Calculated properties

Task: estimate the HISS result for O vacancy in amorphous In–Ga–Zn–O with a cation ratio In:Ga:Zn of 3:2:1 (174-atom sample no. 6, Fermi level at the conduction band minimum, against ½O2) (remark: a learned potential made the glass; not checked against measurements).
Answer: formation energy at the most stable site in charge state +2 2.37 eV

Q: What does HISS give for amorphous indium tin oxide (In:Sn = 5:1 in atomic ratio) with interstitial hydrogen (155-atom sample no. 6, Fermi level at the conduction band minimum, against ½H2) (remark: a learned potential made the glass; not checked against measurements; includes a lasting rearrangement of the glass)?
A: The defect formation energy at the lowest-energy site (q = -1, OH beside two trapped electrons) is 0.61 eV.

Task: estimate the r2SCAN meta-GGA result for interstitial H in amorphous In-Ga-Mg oxide (In:Ga:Mg = 1:1:1) (154-atom sample no. 6, Fermi level at the conduction band minimum, against ½H2) (remark: a learned potential made the glass; not checked against measurements).
Answer: formation energy at the most stable site in charge state +1 -0.84 eV and formation energy at the most stable site in charge state -1 (hydride only at charge -1) 0.49 eV

Q: What does HSE06 hybrid DFT give for hydrogen interstitial (H_i) in a-In-Sn-Zn-O with In:Sn:Zn = 4:1:1 (150-atom sample no. 1, Fermi level at the conduction band minimum, against ½H2) (remark: a learned potential made the glass; not checked against measurements; includes a lasting rearrangement of the glass)?
A: The defect formation energy at the lowest-energy site (q = -1, OH beside two trapped electrons) is 0.25 eV.

Task: estimate the HSE06 hybrid DFT result for amorphous indium germanium oxide (In:Ge = 5:1 in atomic ratio) with interstitial hydrogen (155-atom sample no. 4, Fermi level at the conduction band minimum, against ½H2) (remark: a learned potential made the glass; not checked against measurements; the trap may ionise in a larger cell; includes a lasting rearrangement of the glass).
Answer: defect formation energy at the lowest-energy site (q = -1, OH beside two trapped electrons) -0.14 eV

Task: estimate the DD-PBE0 result for H interstitial in amorphous InGaZnO4 (168-atom sample no. 8, Fermi level at the conduction band minimum, against ½H2) (remark: a learned potential made the glass; not checked against measurements).
Answer: formation energy at the most stable site in charge state -1 (hydride only at charge -1) 0.36 eV

Task: estimate the HSE06 (relaxed in HSE06) result for interstitial H in amorphous Sn-Zn oxide (Sn:Zn = 1:1) (155-atom sample no. 1, Fermi level at the conduction band minimum, against ½H2) (remark: a learned potential made the glass; not checked against measurements).
Answer: formation energy at the most stable site in charge state +1 -1.30 eV and formation energy at the most stable site in charge state -1 (hydride only at charge -1) 0.82 eV

Q: What does HISS give for interstitial H in amorphous In-Zn oxide (In:Zn = 2:1) (168-atom sample no. 7, Fermi level at the conduction band minimum, against ½H2) (remark: a learned potential made the glass; not checked against measurements)?
A: The formation energy at the most stable site in charge state +1 is -1.18 eV.